First-principles data

| Compound | Case | Functional | Remark | Result |
|---|---|---|---|---|
| reaction Rh(acac)3* → Rh(CH3C(O)CHC(CH2)O)(acac)2* + H* on Rh(111) precovered with 23.5 B per nm² | 1.57 nm² cell, acac: acetylacetonate | harmonic transition-state theory on r2SCAN+rVV10//rev-vdW-DF2 | the same calculation in rev-vdW-DF2 missed its lab check on clean surfaces' barriers; the surface itself rearranges; the layer rearranges into a lower form than its reference; the layer has a lower arrangement that the search missed; the search may have missed a lower arrangement of the layer; the slab's lower magnetic state isn't used | log₁₀(k_−1/s⁻¹), reverse step, per site with θ = 1 for each reacting adsorbate, T = 300 °C -20.5 |
| elementary step N2O* → N2* + O* on Mo(110) precovered with 2.3 cyclopentadienyl groups per nm² | 1.75 nm² of surface per periodic cell | harmonic transition-state theory on r2SCAN+rVV10//rev-vdW-DF2 | the same calculation in rev-vdW-DF2 missed its lab check on clean surfaces' barriers | log₁₀(k_−1/s⁻¹), reverse step, per site with θ = 1 for each reacting adsorbate, T = 300 °C -15.9; decadic logarithm of the reactive sticking coefficient at 300 °C in the absence of blocking by the layer 0.0 |
| the reaction Al(acac)(CH3)2* → Al(acac)(CH3)* + CH3* on Cu(111) | acac: acetylacetonate | harmonic transition-state theory on RPBE//rev-vdW-DF2 | - | log₁₀(k_−1/s⁻¹), reverse step, per site with θ = 1 for each reacting adsorbate, T = 300 °C 5.3; log10 of the reactive sticking coefficient at 300 °C -19.5 |
| the reaction Ru(cymene)* → Ru(cyclo[C(C(CH3)2)CHCHC(CH3)CHCH])* + H* on Ru(10-11) | cymene: p-cymene | harmonic transition-state theory on rev-vdW-DF2 | this method missed its lab check on barriers; an adsorbate's ring lies on the surface, and has nearly left its metal | log₁₀(k_−1/s⁻¹), reverse step, per site with θ = 1 for each reacting adsorbate, T = 300 °C 0.2 |
| surface reaction CH2C_ad → CHC_ad + H_ad on Al-terminated Al3Ti(110) in the presence of 10.7 coadsorbed C per nm² | 1.4 nm² of surface per periodic cell | harmonic transition-state theory on r2SCAN+rVV10//rev-vdW-DF2 | the same calculation in rev-vdW-DF2 missed its lab check on clean surfaces' barriers; the surface itself rearranges; the layer rearranges into a higher form than its reference, and a lower one may exist; the layer rearranges into a lower form than its reference; the layer has a lower arrangement that the search missed; counts from the reactant's rearranged layer; may include a further rebuilding of the surface | log₁₀(k_−1/s⁻¹), reverse step, per site with θ = 1 for each reacting adsorbate, T = 300 °C 4.2 |
| surface step cyclo-CH2CHCHCH2CHCHCHCH* → cyclo-CCH2CHCHCHCHCH2CH* + H* on θ-CuAl2(101) (Al/Cu termination) | - | harmonic transition-state theory on RPBE//rev-vdW-DF2 | the surface itself rearranges | log₁₀(k_−1/s⁻¹), reverse step, per site with θ = 1 for each reacting adsorbate, T = 300 °C 3.2 |
| reaction SiH2I2* → SiH2I* + I* on Si-terminated C54-TiSi2(111) precovered with 5.9 I per nm² | 1.36 nm² of surface per periodic cell | harmonic transition-state theory on optB88-vdW//rev-vdW-DF2 | the same calculation in rev-vdW-DF2 missed its lab check on clean surfaces' barriers; the surface itself rearranges; the layer has a lower arrangement that the search missed | log₁₀(k_−1/s⁻¹), reverse step, per site with θ = 1 for each reacting adsorbate, T = 300 °C 0.7 |
| surface reaction MoBr4* + SiI3* → MoBr3* + SiBrI3* on the Si-terminated (10-11) surface of hexagonal MoSi2 | - | harmonic transition-state theory on rev-vdW-DF2 | this method missed its lab check on barriers; the surface itself rearranges; close to its periodic image, so may depend on the cell's size; the path's real top is probably higher; only an estimate, as no saddle converged; further bonds break past the saddle | log₁₀(k_−1/s⁻¹), reverse step, per site with θ = 1 for each reacting adsorbate, T = 300 °C 12.1 |
| decomposition of AlH(CH3)2* to Al(CH3)2* + H* on Al/Ni-terminated NiAl(110) preloaded with 3.7 (Cp)/nm² | 1.64 nm² of surface per periodic cell | harmonic transition-state theory on rev-vdW-DF2 | this method missed its lab check on clean surfaces' barriers; an adsorbed state may be short-lived; the layer rearranges into a higher form than its reference, and a lower one may exist | log₁₀(k_−1/s⁻¹), reverse step, per site with θ = 1 for each reacting adsorbate, T = 300 °C 11.0 |
| surface step Ir(CO)* → Ir* + CO* on the Si-terminated (011) facet of IrSi (axis convention b < a < c) at 15.3 Si/nm² precoverage | 1.57 nm² of surface per periodic cell | harmonic transition-state theory on RPBE//rev-vdW-DF2 | the surface itself rearranges; an adsorbed state may be short-lived; the barrier may be far too high, as the path may not begin at the reactant's lowest pose; the layer is metastable; only an estimate, as no saddle converged | log₁₀(k_−1/s⁻¹), reverse step, per site with θ = 1 for each reacting adsorbate, T = 300 °C 13.1 |
| SiH2I2* dissociation to SiHI2* + H* on the (100) face of Ni-terminated δ-Ni2Si, axes chosen so that b < a < c, carrying 5.7 I per nm² | 1.05 nm² of surface per periodic cell | harmonic transition-state theory on r2SCAN+rVV10//rev-vdW-DF2 | the same calculation in rev-vdW-DF2 missed its lab check on clean surfaces' barriers | log₁₀(k_−1/s⁻¹), reverse step, per site with θ = 1 for each reacting adsorbate, T = 300 °C 7.3; decadic logarithm of the reactive sticking coefficient at 300 °C in the absence of blocking by the layer 0.0 |
| reaction CoCl2* → CoCl* + Cl* on Co/Si-terminated CoSi(100) precovered with 8.5 Cl per nm² | 1.17 nm² of surface per periodic cell | harmonic transition-state theory on RPBE//rev-vdW-DF2 | the surface itself rearranges; the layer rearranges into a higher form than its reference, and a lower one may exist; an adsorbed state may be short-lived; the barrier may be too high, as the path starts above the reactants' lowest state; the products may have a lower form, or attract; only an estimate, as no saddle converged | log₁₀(k_−1/s⁻¹), reverse step, per site with θ = 1 for each reacting adsorbate, T = 300 °C 5.7 |